Computed values

[HSE06] SrMg₂N₂ [#62]: calculated band gap = 3.15 eV